Crystal, Space group, System, Functional, Remark, Result
Al4RuRh2, R3m, "+2% biaxial strain in the (0001) plane, other dimensions held", DFT (PBEsol), -, total energy per atom referenced to zero strain 11.97 meV/atom; average in-plane stress (tensile positive) 6.393 GPa
GeBi6Te10, R-3m, -3.6% biaxial strain in the (0001) plane, PET-MAD-S 1.6+D3(BJ) (machine-learned potential), -, total energy per atom referenced to zero strain 17.18 meV/atom; average in-plane stress (tensile positive) -2.347 GPa
BiAl2Rb2AsH2, Pm, -1.6% uniaxial strain along [010], DFT (r2SCAN), -, total energy per atom referenced to zero strain 1.255 meV/atom; axial stress under uniaxial loading (tensile positive) -0.937 GPa
Ga3Ni4In, R-3m, +1.5% uniaxial strain along [11-20], PET-OMat-S (machine-learned potential), -, total energy per atom referenced to zero strain 1.031 meV/atom; axial stress under uniaxial loading (tensile positive) 1.650 GPa
ZnCdS2, P-4m2, +0.8% biaxial strain in the (110) plane, Stillinger-Weber (force field), -, total energy per atom referenced to zero strain 0.895 meV/atom; average in-plane stress (tensile positive) 0.800 GPa
ilmenite-type ZnGeO3, R-3, +4.5% shear strain between [1-100] and [0001], DFT (PBEsol), -, total energy per atom referenced to zero strain 1.837 meV/atom; shear stress component 1.300 GPa
LaAuO2, Pnnm, +1.5% biaxial strain in the (010) plane, DFT (r2SCAN), -, total energy per atom referenced to zero strain 3.526 meV/atom; average in-plane stress (tensile positive) 2.369 GPa
Zn3HgS2Se2, R3m, "+2% biaxial strain in the (0001) plane, other dimensions held", DFT (r2SCAN), -, total energy per atom referenced to zero strain 7.631 meV/atom; average in-plane stress (tensile positive) 2.673 GPa
Ba5V5O14, P-3m1, +1.5% biaxial strain in the (0001) plane, DFT (PBEsol), doubtful, total energy per atom referenced to zero strain 3.758 meV/atom; average in-plane stress (tensile positive) 2.954 GPa
SnPb3Se3Te, Amm2, -3% biaxial strain in the (001) plane, WC, -, total energy per atom referenced to zero strain 18.13 meV/atom; average in-plane stress (tensile positive) -3.349 GPa
tetragonal barium titanate, -, -2.4% uniaxial strain along [110], DFT (PBEsol), -, total energy per atom referenced to zero strain 6.559 meV/atom; axial stress under uniaxial loading (tensile positive) -6.791 GPa
B2PAs, I-42d, +0.8% uniaxial strain along [001], PET-MAD-S 1.6 (machine-learned potential), -, total energy per atom referenced to zero strain 0.623 meV/atom; axial stress under uniaxial loading (tensile positive) 2.022 GPa